Calculated properties

Q: What does DD-PBE0 give for a substitutional B impurity at the Si site (B(Si)) in orthorhombic Zn₂SiO₅ in No. 44 (site fraction 1/4)?
A: The calculated largest energy gap near the Fermi level is 4.044 eV, the calculated energy separation between the highest filled and lowest empty states is 1.083 eV, the total magnetic moment per cell is 1 Bohr magnetons and the maximum site-projected spin moment is 0.395 Bohr magnetons.

Task: estimate the RS-DDH result for a neutral Se vacancy (site 2 of 2) in MgZn5Se2Te4 in P3m1 (36-atom cell).
Answer: calculated largest energy gap near the Fermi level 1.954 eV and calculated energy separation between the highest filled and lowest empty states 1.954 eV

Task: estimate the DFT (PBEsol) result for a substitutional Fe impurity at the Ga site (Fe(Ga)) in rock-salt GaTe (site fraction 1/27) (remark: doubtful).
Answer: DOS near E_F (about ±0.4 eV) 0.388 states/eV per atom

Task: estimate the r²SCAN+rVV10 result for an isolated sheet of orthorhombic CoSeBr in No. 59 (2L) (remark: doubtful).
Answer: degree of spin polarisation around E_F 35.55 %

Task: estimate the HSE06 hybrid DFT result for the (110) surface of tetragonal Cu-Al compound Cu₅Al₄ in No. 139 (5.6-Å-thick slab) (remark: doubtful: it includes the strain energy of another functional's geometry).
Answer: specific surface energy 1.40 J/m2

Task: estimate the r2SCAN meta-GGA result for triclinic Ca-Li-In compound Ca₁₀LiIn in No. 2.
Answer: avg. distance from Li to its 8 NNs 3.428 angstrom

Q: What does r2SCAN meta-GGA give for the (001) surface of tetragonal strontium iridium gallium germanide (SrIr₄Ga₂Ge₄) in No. 121 (4.5-Å-thick slab)?
A: The nearest-neighbor distance averaged over all atoms is 2.500 angstrom, the slab thickness d between the centres of the outermost atoms is 3.576 angstrom and the minimum interatomic distance is 2.432 angstrom.

Task: estimate the HSE06 hybrid DFT result for Pd substituting for In (next to 1 Cl and 5 I) in In4ClI3 in Cmmm (1 in 16) (remark: doubtful: the cells may differ in a second way, such as a distortion that only some of them made, so their differences needn't come from the stated change).
Answer: lattice constant a 9.467 angstrom, lattice parameter b 14.12 angstrom, unit-cell edge length c 4.880 angstrom, average distance from the dopant site to its 6 nearest neighbors 3.209 angstrom and volume change per atom -0.732 %

Task: estimate the HSE06 hybrid DFT result for the (110) surface of tetragonal Ta-Ni compound Ta₂Ni₃ in No. 129 (6.6-Å-thick slab).
Answer: DOS near E_F (about ±0.2 eV) 0.453 states/eV per atom

Task: estimate the DFT (PBEsol) result for a substitutional Si impurity at the Ga site (Si(Ga)) (site 5 of 6) in monoclinic InGa₆As₆Sb in No. 8 (site fraction 1/18).
Answer: calculated energy separation between the highest filled and lowest empty states 0.000 eV

Q: What does HSE06 hybrid DFT give for monoclinic Cd₅ZnS₄TeSe in No. 6?
A: The calculated density is 5.018 g/cc, the nearest-neighbor distance averaged over all atoms is 2.531 angstrom, the lattice constant a is 5.962 angstrom, the lattice parameter b is 4.203 angstrom, the unit-cell edge length c is 12.71 angstrom and the angle β between the conventional lattice vectors a and c is 90.16 °.

Task: estimate the HSE06 hybrid DFT result for a (10-10) film of Ti3Ni3GeSi2 (about 10 Å thick (on the ordered crystal's own axes), with V for the outermost Si).
Answer: DOS near E_F (about ±0.2 eV) 0.322 states/eV per atom, degree of spin polarisation around E_F 28.67 % and maximum site-projected spin moment 2.264 Bohr magnetons

Task: estimate the HSE06 hybrid DFT result for the (010) surface of monoclinic zirconium cobalt silicide (Zr₂CoSi₂) in No. 12 (5.8-Å-thick slab).
Answer: DOS near E_F (about ±0.2 eV) 0.533 states/eV per atom

Q: What does DFT-LDA give for orthorhombic Sr-Mg-Au compound SrMgAu in No. 62 (remark: doubtful: it includes the strain energy of another functional's geometry)?
A: The heat of formation is -0.63 eV atom⁻¹.

Task: estimate the DFT-LDA result for a neutral Ti vacancy (next to 12 Al) in Ti3CoAl8 in P2/m (24-atom cell).
Answer: DOS near E_F (about ±0.4 eV) 0.561 states/eV per atom

Q: What does r²SCAN+rVV10 give for Sb at a substitutional site (Sb(Nb)) in body-centered cubic Nb (site fraction 1/54)?
A: The DOS near E_F (about ±0.4 eV) is 1.257 states/eV per atom.

Q: What does r²SCAN+SOC give for a substitutional Sn impurity at the Au site (Sn(Au)) in monoclinic Ti-Au compound TiAu₄ in No. 12 (site fraction 1/24) (remark: doubtful: it includes the strain energy of another functional's geometry)?
A: The substitution energy is 1.37 eV.

Q: What does TPSS give for a substitutional Pd impurity at the Pt site (Pd(Pt)) in rhombohedral cobalt platinum selenide (CoPt₃Se₈) in No. 166 (16.7% Pd-doped)?
A: The DOS near E_F (about ±0.4 eV) is 0.385 states/eV per atom.

Task: estimate the N12 result for Ti2NbP in Cmcm.
Answer: DOS near E_F (about ±0.4 eV) 0.742 states/eV per atom

Q: What does r2SCAN meta-GGA give for a substitutional Si impurity at the B site (Si(B)) in monoclinic InAl₂BP₄ in No. 5 (site fraction 1/6)?
A: The lattice constant a is 7.666 angstrom, the lattice parameter b is 10.76 angstrom, the unit-cell edge length c is 3.830 angstrom, the average distance from the dopant site to its 4 nearest neighbors is 2.380 angstrom and the volume change per atom is 1.510 %.

Task: estimate the DFT (PBEsol) result for a substitutional Cl impurity at the F site (Cl(F)) in cubic lanthanum chromium fluoride (LaCrF₆) in No. 225 (site fraction 1/24).
Answer: mean nearest-neighbor distance d_NN of the dopant site 2.296 angstrom and volume change per atom -6.422 %

Q: What does r²SCAN+rVV10 give for a neutral Ga vacancy (site 1 of 3) in Y4CoGa3 in Pmm2 (32-atom cell, from the pure elements)?
A: The energy of formation is 2.25 eV.

Q: What does DFT (PBEsol) give for the (001) surface of monoclinic RbHgSbSe₃ in No. 14 (8.4-Å-thick slab)?
A: The ionisation energy is 4.43 eV.

Q: What does optPBE-vdW give for hexagonal Ta-Co compound TaCo in No. 194?
A: The DOS near E_F (about ±0.4 eV) is 1.181 states/eV per atom.